tetragonal Cu₃AsS₄, cadmium substituting for arsenic, site fraction 1/4 by r2SCAN → unit-cell edge length a 5.262 Å, cell parameter along the c axis 10.62 Å, avg. dopant–NN distance (4 neighbors) 2.472 Å, change in cell volume per atom 1.454 %
Y₅Si₃ (Fmmm), aluminum substituting for silicon (10-fold site), site fraction 1/12 by r2SCAN → unit-cell edge length a 10.70 Å, b lattice parameter 10.70 Å, cell parameter along the c axis 13.76 Å, change in cell volume per atom 1.282 %
Ga₄TeS₃ (Cm), iodine substituting for sulfur (site 1 of 3), site fraction 1/12 by r2SCAN+D3(BJ) → unit-cell edge length a 16.37 Å, b lattice parameter 3.785 Å, cell parameter along the c axis 6.474 Å, avg. dopant–NN distance (3 neighbors) 2.808 Å, change in cell volume per atom 3.035 %
chalcopyrite ZnSnAs₂, vanadium substituting for tin, site fraction 1/8 by r2SCAN → unit-cell edge length a 5.845 Å, cell parameter along the c axis 11.67 Å, avg. dopant–NN distance (4 neighbors) 2.433 Å, change in cell volume per atom -1.543 %
Sr3ScTi2O9 (P-3m1) by PBEsol → unit-cell edge length a 5.589 Å, cell parameter along the c axis 6.856 Å
Ga3AlSe3S (P63mc), Si substituting for Al, 1 in 6 by r2SCAN+D3(BJ) → unit-cell edge length a 3.702 Å, cell parameter along the c axis 31.87 Å, avg. dopant–NN distance (4 neighbors) 2.396 Å, change in cell volume per atom -0.712 %
Hf₂BN (P2₁/m) by PBEsol → unit-cell edge length a 3.304 Å, b lattice parameter 3.151 Å, cell parameter along the c axis 9.392 Å, volumetric mass density 13.17 g/cm3, mean nearest-neighbor separation 2.083 Å, Hf–neighbour distance averaged over the 5 closest atoms 2.326 Å
Ti₃Sn (I4/mmm), magnesium substituting for titanium (site 1 of 2), site fraction 1/27 by r2SCAN → unit-cell edge length a 4.055 Å, cell parameter along the c axis 8.763 Å, avg. dopant–NN distance (12 neighbors) 2.967 Å, change in cell volume per atom 0.362 %
ZrSi2 (C2/c), Co substituting for Si (next to 2 Si and 6 Zr), 1 in 20 by r2SCAN → unit-cell edge length a 3.683 Å, b lattice parameter 14.82 Å, cell parameter along the c axis 3.684 Å, avg. dopant–NN distance (8 neighbors) 2.700 Å, change in cell volume per atom 0.008 %
ZrB₂ (P3̄m1), yttrium substituting for zirconium, site fraction 1/18 by r2SCAN → unit-cell edge length a 3.174 Å, cell parameter along the c axis 3.567 Å, avg. dopant–NN distance (12 neighbors) 2.582 Å, change in cell volume per atom 0.842 %
TaNb₆C₂N₅ (P6̄m2), lead substituting for niobium (site 1 of 3), 5.56% Pb doping by r2SCAN → unit-cell edge length a 2.999 Å, cell parameter along the c axis 20.17 Å, avg. dopant–NN distance (6 neighbors) 2.480 Å, change in cell volume per atom 1.811 %
Na3LuCl6 (R-3) by PBEsol → unit-cell edge length a 7.000 Å, cell parameter along the c axis 18.12 Å, volumetric mass density 2.958 g/cm3, mean nearest-neighbor separation 2.628 Å, minimum distance between any two atoms 2.572 Å